Calculated properties

Crystal  Space group  Case  Functional  Remark  Result
PbSnO2S  P4/mmm  -  r²SCAN  doubtful  DOS within ~0.2 eV of E<sub>F</sub> 0.023 states/eV per atom
Ge<sub>4</sub>S<sub>5</sub>Te<sub>2</sub>Se  -  isolated sheet  GGA-PBEsol  -  DOS within ~0.2 eV of E<sub>F</sub> 0.283 states/eV per atom
ε-FeSi-type nickel monosilicide  -  +2.4% strain applied along the [001] axis  GGA-PBE  -  DOS within ~0.2 eV of E<sub>F</sub> 0.322 states/eV per atom
PbReS2Se2  P3m1  at 6 GPa  LDA  -  DOS within ~0.2 eV of E<sub>F</sub> 0.888 states/eV per atom
Ru2PtNi  P4/mmm  -  LDA  -  DOS within ~0.2 eV of E<sub>F</sub> 1.633 states/eV per atom; avg. Fermi velocity v<sub>F</sub> 3.038 10⁵ m/s
MoCo2  Fd-3m  +1.5% uniaxial strain along [001], other dimensions held  LDA  -  DOS within ~0.2 eV of E<sub>F</sub> 1.840 states/eV per atom; largest local spin magnetic moment μ<sub>spin</sub> 0.002 μB
PbCdSeTe  R3m  on the lattice of HgCdSeTe  GGA-PBE  -  DOS within ~0.2 eV of E<sub>F</sub> 0.055 states/eV per atom
ZrN<sub>2</sub>  No. 225  at p = 6 GPa  PW91  -  DOS within ~0.2 eV of E<sub>F</sub> 0.913 states/eV per atom; avg. Fermi velocity v<sub>F</sub> 4.640 10⁵ m/s
HfTe2  P-3m1  -  LDA  -  DOS within ~0.2 eV of E<sub>F</sub> 0.310 states/eV per atom; avg. Fermi velocity v<sub>F</sub> 5.615 10⁵ m/s
Hf<sub>3</sub>TiN<sub>4</sub>  No. 221  +3% equibiaxial strain in (001), other strain components zero  GGA-PBE  -  DOS within ~0.2 eV of E<sub>F</sub> 0.428 states/eV per atom; strain energy 36.89 meV/atom; mean in-plane stress (negative in compression) 16.64 GPa
TiMoSe<sub>4</sub>  No. 187  +1.5% strain along [0001], no Poisson relaxation  optB86b-vdW  -  DOS within ~0.2 eV of E<sub>F</sub> 0.223 states/eV per atom
Ni4SiGe3  Pm  -  r²SCAN  -  DOS within ~0.2 eV of E<sub>F</sub> 0.275 states/eV per atom